Compound	Case	Theory	Remark	Passivation reaction energy (negative if exothermic) exchanging atoms with O2 molecules (Fermi level at mid-gap of Ge) [eV]	Passivation reaction energy (negative if exothermic) from H2O, releasing H2 (Fermi level at mid-gap of Ge) [eV]
trivalent germanium center (three Ge-Ge back bonds) plus added oxygen near the (001) Ge/GeO₂ boundary	located in Ge, interface 2 at a distance of 1.4 Å	DFT (r2SCAN)	one site in one model; the site was built around H, so may be tight; a lower structure may be missing; the passivant also bonds to other atoms; not checked against measurements	-2.11	0.37